DFT results

compound  space group  method  theoretical electronic band gap [eV]
NbSe₄W  Cm, no. 8  HSE06+D3(BJ)  0.00